First-principles data

According to PBEsol, Sc3Se2S2 (C2/m) (+2% biaxial strain in the (001) plane) has a volume of 21.0 Å3/atom.
According to SevenNet-l3i5 (machine-learned potential), Li<sub>2</sub>SiSe<sub>3</sub> (No. 9) has a volume of 23.7 Å3/atom.